Simulation summary

Crystal  Symmetry  Case  Functional  Remark  Result
reaction of the OH⁻ anion with Ge(OH)3–OGe(OH)3 (model compound for GeO2) that cleaves the Ge–O linkage in water  -  explicit solvation by 4 further H2O, 1 mol dm⁻³ etchant, by an associative mechanism  LC-ωPBE-D3(BJ)/SMD//B3LYP-D4  this method missed its lab check  overall free-energy barrier ΔG‡ (25 °C, largest climb from the reactants or any earlier minimum) 35.9 kJ/mol; log₁₀(k_TST/s⁻¹) per bond (25 °C, [etchant] = 1 M) 6.5
a-In–Ga–Zn–O with cation ratio In:Ga:Zn = 3:1:1  -  O atom (bonded to 4 In; 3.95 Å from the defect) at interstitial H (charge -1; as a hydroxyl; nearest metals Ga at 2.5 Å, In at 2.6 Å, In at 2.6 Å, Ga at 2.6 Å and In at 3.1 Å)  HSE06 on r2SCAN geometries  such values missed their lab check; a learned potential made the glass; metals trap two of the electrons, and in HSE06 such forms are almost never as stable as charge +1  nuclear quadrupole coupling constant C_Q of ¹⁷O 2.90 MHz
near-interface oxygen vacancy in a-Al2O3/a-SiO2  -  5.2 Å from interface 1 on the amorphous Al2O3 side  HISS  one site in one model; a metastable level in HSE06; the glass itself may hold the carrier; the same calculation in HSE06 missed its lab check  (0/-1) charge transition level above the a-Al2O3 VBM 6.14 eV; (-1/-2) charge transition level above the a-Al2O3 VBM 5.58 eV
vanadium disilicide  P6_222, #180  He_i, preferred site, He(g) reference state  r2SCAN+rVV10 on rescaled r2SCAN geometries  not checked against measurements  solution energy without ZPE correction 5.22 eV; dissolution energy with r2SCAN zero-point correction 5.35 eV
reduced-density amorphous InGaZnO4 (ρ = 5.53 g cm⁻³)  -  Zn atom (bonded to 5 O; to 4 O without the defect; 3.85 Å from the defect) at an O vacancy (charge +2; the missing O was bonded to 1 In, 1 Ga and 2 Zn; nearest metals Zn at 1.5 Å, Ga at 2.3 Å, In at 2.4 Å, Ga at 3.2 Å and Zn at 3.3 Å)  r²SCAN  such values missed their lab check; a learned potential made the glass; the sign means little, as η is near 1  nuclear quadrupole coupling constant C_Q of ⁶⁷Zn -14.0 MHz; η (EFG) 0.94
silicon carbide  P6_3mc, #186  interstitial He at the single Shockley stacking fault (3,1) on (0001), 4H, Zhdanov sequence towards the Si face, q = 0  PBEsol on rescaled r2SCAN geometries (VASP)  not checked against measurements  E_seg to the most favorable site near the fault center (negative = binding) -0.009 eV
H at an interstitial site in amorphous In-Ga oxide (In:Ga = 2:1 at. ratio)  -  6-site average, hydroxyl O surrounded by 1 In and 2 Ga  HSE06  a learned potential made the glass; not checked against measurements  lowest barrier for a single proton hop to another O in the +1 charge state 0.67 eV
gas-phase dissociative ionization e⁻ + AlCl3(PMe3) → AlCl2(PMe3)⁺ + Cl + 2 e⁻  -  -  CCSD(T)//ωB97X-D3(BJ)  not checked against measurements  0 K thermochemical limit for the reaction 10.93 eV
anatase TiO2  I41/amd  Al on Ti's site next to N on O's site, charge +1, spin 1/2, about Cs symmetry, nucleus: Ti with 5 O at 1.87 to 2.02 Å and 1 N at 1.95 Å, 1.95 Å from the atom with the most spin  DD-PBE0 on HSE06 geometries  -  A_iso(⁴⁷Ti) 4.79 MHz; ⁴⁷Ti anisotropic hyperfine coupling b (A∥ = a + 2b) 0.73 MHz; e²qQ/h of ⁴⁷Ti 31.8 MHz; N↑ − N↓ in the atom's Voronoi cell 0.013 electrons
silicon carbodiimide nitride  Aea2, #41  W_C  HSE06  spin-orbit coupling matters here, and is left out; less sure for a partly filled d or f shell; the host's gap may be too narrow  (2+/+) thermodynamic transition level above the valence band edge 1.86 eV; (2+/+) thermodynamic transition level below the conduction band edge 3.92 eV; (+/0) thermodynamic transition level above the valence band edge 2.43 eV; (+/0) thermodynamic transition level below the conduction band edge 3.35 eV; (0/-) thermodynamic transition level above the valence band edge 2.94 eV; (0/-) thermodynamic transition level below the conduction band edge 2.84 eV
Ge dangling bond back-bonded to three Si atoms near the SiO2/relaxed Si0.75Ge0.25(001) interface  -  0.5 Å into the Si0.75Ge0.25 from interface 2, total charge 0, reaction: Ge-H → bare Ge + H in a nearby bond  RPBE  one path at one site in one model; more than one step, with one saddle converged; the same calculation in HSE06 missed its lab check  activation barrier in the forward direction 2.00 eV
alpha-quartz SiO2  P3221  Zr on Si's site next to interstitial Cu, charge +2, spin 1/2, about C1 symmetry  r2SCAN on HSE06 geometries  -  combined contribution of all copper atoms to the net spin magnetisation 0.69 electrons; combined contribution of all oxygen atoms to the net spin magnetisation 0.31 electrons; combined contribution of all silicon atoms to the net spin magnetisation 0.00 electrons; combined contribution of all zirconium atoms to the net spin magnetisation 0.00 electrons